| Compound | Symmetry | System | Method | Remark | Principal ¹⁷O hyperfine value (smallest in size) [MHz] | Principal ¹⁷O hyperfine value (middle in size) [MHz] | Principal ¹⁷O hyperfine value (largest in size) [MHz] | Core-polarization part of the isotropic ¹⁷O hyperfine coupling [MHz] |
|---|---|---|---|---|---|---|---|---|
| hafnon (hafnium silicate) | - | H-La pair (H_i–La_Hf), charge +1, spin 1/2, about C1 symmetry, nucleus: O with 1 Si at 1.65 Å and 1 Hf at 2.08 Å, with the most spin | HSE06 | the defect's images may have set the spin's place | 29.5 | 30.5 | -239 | 75.7 |
| alpha-aluminum oxide | - | vacancy-Hf pair (V_O–Hf_Al), charge 0, spin 1/2, about C1 symmetry, nucleus: O with 3 Al at 1.83 to 1.96 Å and 1 Hf at 2.14 Å, 2.14 Å from the atom with the most spin | HSE06 | - | -4.36 | -5.42 | -24.0 | 3.53 |
| B4 zinc oxide | - | vacancy-Li pair (V_O–Li_Zn), charge 0, spin 1/2, about Cs symmetry, nucleus: O with 4 Zn at 1.93 to 1.99 Å, 4.56 Å from the atom with the most spin | HSE06 | this charge is never the stable one | -11.5 | -11.6 | -19.9 | 1.96 |
| monoclinic zirconium dioxide | P21/c | substitutional Cr on the Zr site (Cr_Zr), charge 0, spin 1, about C1 symmetry, nucleus: O with 1 Cr at 2.02 Å and 3 Zr at 2.19 to 2.30 Å, 2.02 Å from the atom with the most spin | HSE06 | - | 1.42 | -2.67 | 6.74 | -1.64 |
| B1 magnesium oxide | - | H-N pair (H_i–N_O), charge -1, spin 1/2, about Cs symmetry, nucleus: O with 1 H at 1.91 Å and 6 Mg at 2.02 to 2.26 Å, 1.91 Å from the atom with the most spin, mean of 2 alike | HSE06 | this charge is never the stable one | -71.5 | -71.6 | -134 | 16.2 |
| hexagonal La2O3 | P-3m1 | Ge on La's site next to Y on La's site, charge 0, spin 1/2, about Cs symmetry, nucleus: O with 1 Ge at 1.93 Å and 3 La at 2.51 to 2.53 Å, 1.93 Å from the atom with the most spin, mean of 2 alike | HSE06 | this charge is never the stable one | -81.4 | -81.9 | -141 | 15.5 |
| HZO | Pc | substitutional Co on the Hf site (Co_Hf), polar orthorhombic phase, Hf and Zr in alternate (001) planes, charge -1, spin 2, about C1 symmetry, nucleus: O with 1 Hf at 2.10 Å, 2 Zr at 2.11 to 2.23 Å and 1 Co at 2.22 Å, 2.22 Å from the atom with the most spin | HSE06 | - | -5.21 | -5.93 | -16.4 | 2.69 |
| rutile germania | - | substitutional vanadium on the Ge site, charge 0, spin 1/2, about D2h symmetry, nucleus: O with 3 Ge at 1.88 to 1.91 Å, 3.34 Å from the atom with the most spin, mean of 4 alike | HSE06 | - | -0.10 | -0.42 | -1.06 | -0.01 |
| cubic yttria | - | F-F pair (F_O–F_O), charge +1, spin 1/2, about C1 symmetry, nucleus: O with 4 Y at 2.19 to 2.33 Å, 2.19 Å from the atom with the most spin | HSE06 | this charge is never the stable one | -11.7 | -11.9 | -18.4 | 1.28 |
| alpha-quartz silica | P3221 | substitutional Cd on the Si site (Cd_Si), charge +2, spin 2, about C2 symmetry, nucleus: O with 2 Si at 1.59 to 1.64 Å, 2.48 Å from the atom with the most spin, mean of 2 alike | HSE06 | a lower, rearranged state exists; the ground state is unsure | 2.49 | 2.55 | -6.71 | 2.50 |
| monoclinic HfO2 | P21/c | Sc on Hf's site next to Sc on Hf's site, charge -1, spin 1/2, about C1 symmetry, nucleus: O with 3 Hf at 2.04 to 2.18 Å, 2.71 Å from the atom with the most spin | HSE06 | this charge is never the stable one | -2.15 | -2.56 | -27.6 | 6.97 |
| β-gallium(III) oxide | C2/m | H-Zn pair (H_i–Zn_Ga), charge +1, spin 1/2, on the Ga site with 4 O at a mean 1.84 Å, about C1 symmetry, nucleus: O with 2 Ga at 1.91 to 2.04 Å and 1 Zn at 2.01 Å, with the most spin | HSE06 | - | 46.8 | 47.6 | -296 | 98.6 |
| rutile tin dioxide | - | substitutional Os on the Sn site (Os_Sn), charge +3, spin 1/2, about D2h symmetry, nucleus: O with 3 Sn at 2.05 to 2.08 Å, 3.61 Å from the atom with the most spin, mean of 4 alike | HSE06 | - | 0.02 | -0.26 | -2.62 | 0.38 |
| tetragonal SrTiO3 | I4/mcm | Re on Ti's site, charge 0, spin 3/2, about C4h symmetry, nucleus: O with 1 Ti at 1.93 Å, 1 Re at 1.99 Å and 4 Sr at 2.78 to 2.80 Å, 1.99 Å from the atom with the most spin, mean of 6 alike | HSE06 | some of the distortion may be the host's own | -1.27 | -1.31 | 4.93 | 2.37 |